When an adlayer of tmm on Ru(10-15) (1.35 nm² cell, tmm: trimethylenemethane) is calculated with rev-vdW-DF2 (remark: lies above a mixture of thinner and denser layers in rev-vdW-DF2), the work function Φ at 2.2 nm⁻² is 4.23 eV and the mean net charge per adsorbate from Bader analysis, coverage 2.2 per nm² is -0.48 e. We ran rev-vdW-DF2 on an adlayer of OH on Al-terminated RuAl(100) (1.07 nm² cell) and found that its work function Φ at 0.9 nm⁻² is 3.35 eV, its mean net charge per adsorbate from Bader analysis, coverage 0.9 per nm² is -0.94 e, its work function Φ at 3.7 nm⁻² is 3.40 eV, its mean net charge per adsorbate from Bader analysis, coverage 3.7 per nm² is -0.91 e, its work function Φ at 5.6 nm⁻² is 3.46 eV and its mean net charge per adsorbate from Bader analysis, coverage 5.6 per nm² is -0.91 e. When an adlayer of CH₃O on Si-terminated TiSi₂(111) in the C54 phase (1.36 nm² cell) is calculated with rev-vdW-DF2 (remark: the surface itself rearranges), the work function Φ at 8.1 nm⁻² is 3.14 eV, the mean net charge per adsorbate from Bader analysis, coverage 8.1 per nm² is -0.82 e, the work function Φ at 8.8 nm⁻² is 2.86 eV and the mean net charge per adsorbate from Bader analysis, coverage 8.8 per nm² is -0.83 e. When pseudomorphic Nb on monolayer MoS2 (1 monolayer) is calculated with r2SCAN+rVV10, the work function (WF) is 4.43 eV, the shortest distance between the first layer and substrate S atoms is 2.38 Å, the net Bader charge per atom of the first layer is 0.70 e, the absolute Hirshfeld spin moment per atom of the top layer is 0.00 Bohr magnetons and the top-layer d-band center, εd − EF is 0.41 eV. When an unsupported 2.96-nm-thick nanosheet with (110) faces, made of aluminum [Fm3̄m, #225] (21 atomic layers) is calculated with RPBE on rescaled r2SCAN geometries (remark: this method missed its lab check on elements' work functions), the WF is 3.99 eV. We ran r2SCAN+rVV10 on a full inhibitor layer of benzaldehyde (bound by benzaldehyde → C7H5O* + ½ H2) on bare Cu(111) (1.48 nm² cell, 4.7 molecules per nm²) (remark: the full layer is unfavourable at 200 °C and 100 Pa; this layer may not form) and found that its surface work function is 3.07 eV. When an adlayer of MoCp on Mo(110) (1.12 nm² cell) is calculated with rev-vdW-DF2, the work function Φ at 0.9 nm⁻² is 4.47 eV, the mean net charge per adsorbate from Bader analysis, coverage 0.9 per nm² is 0.05 e, the work function Φ at 2.7 nm⁻² is 3.49 eV, the mean net charge per adsorbate from Bader analysis, coverage 2.7 per nm² is -0.51 e, the work function Φ at 3.6 nm⁻² is 3.67 eV and the mean net charge per adsorbate from Bader analysis, coverage 3.6 per nm² is -0.41 e. We ran rev-vdW-DF2 on an N,N'-dimethylacetamidinate (Me-amd) adlayer on Co/Si-terminated CoSi(100) (1.17 nm² cell, Me-amd: N,N'-dimethylacetamidinate) (remark: a forced packing, past saturation) and found that its work function Φ at 4.3 nm⁻² is 2.31 eV and its mean net charge per adsorbate from Bader analysis, coverage 4.3 per nm² is -0.74 e. When SiF* on Ni/Si-terminated NiSi(111) (1.16 nm² cell) is calculated with rev-vdW-DF2 (remark: the surface itself rearranges; at best metastable in rev-vdW-DF2), the work function Φ at 11.2 nm⁻² is 6.17 eV and the mean net charge per adsorbate from Bader analysis, coverage 11.2 per nm² is 0.09 e. When SiF adlayer on the Ir(111) surface (1.03 nm² cell) is calculated with rev-vdW-DF2, the work function Φ at 7.8 nm⁻² is 5.80 eV, the mean net charge per adsorbate from Bader analysis, coverage 7.8 per nm² is 1.13 e, the work function Φ at 9.7 nm⁻² is 5.75 eV, the mean net charge per adsorbate from Bader analysis, coverage 9.7 per nm² is 1.13 e, the work function Φ at 10.7 nm⁻² is 5.77 eV and the mean net charge per adsorbate from Bader analysis, coverage 10.7 per nm² is 1.09 e. We ran r²SCAN on an unsupported 1.3-nm-thick nanosheet with (0001) faces, made of tantalum nitride [P6̄m2, #187] (9 atomic layers, both faces Ta-terminated) (remark: this method missed its lab check on elements' work functions; magnetic here, unlike the bulk, perhaps spuriously) and found that its WF is 5.14 eV. We ran rev-vdW-DF2 on a Cp overlayer on the mixed Al/Rh-terminated (110) face of RhAl (1.01 nm² cell) and found that its work function Φ at 1.0 nm⁻² is 4.43 eV, its mean net charge per adsorbate from Bader analysis, coverage 1.0 per nm² is -0.42 e, its work function Φ at 2.0 nm⁻² is 3.96 eV, its mean net charge per adsorbate from Bader analysis, coverage 2.0 per nm² is -0.71 e, its work function Φ at 3.0 nm⁻² is 3.87 eV and its mean net charge per adsorbate from Bader analysis, coverage 3.0 per nm² is -0.60 e. We ran r2SCAN+rVV10 on Ni(111) slab, initially bare, with H surface coverage of 4.8 atoms per square nanometre (0.62 nm² cell) (remark: this method missed its lab check on level shifts) and found that its work function (WF) is 5.04 eV and its modification-induced work function change, ΔΦ is 0.10 eV. When a free-standing 0.5 nm thick (100) film of CuAl2 [I4/mcm] (5 atomic layers, both faces Al-terminated and cut 1.09 Å above the next Al layer) is calculated with RPBE on rescaled r2SCAN geometries (remark: this method missed its lab check on elements' work functions), the WF is 4.51 eV. When pseudomorphic palladium on vanadium (110) (3 monolayers) is calculated with r2SCAN+rVV10 (remark: the slab's magnetism may be an artefact), the work function (WF) is 5.30 eV, the shortest distance between the first layer and substrate V atoms is 2.59 Å, the net Bader charge per atom of the first layer is -0.38 e, the absolute Hirshfeld spin moment per atom of the top layer is 0.00 Bohr magnetons and the top-layer d-band center, εd − EF is -1.94 eV. We ran RPBE on rescaled r2SCAN geometries on a freestanding nanowire (growth direction [100], diameter 0.62 nm) of tantalum arsenide [I4₁md, #109] (6 atoms per repeat, as Ta3As3) (remark: this method missed its lab check on elements' work functions) and found that its WF is 4.06 eV.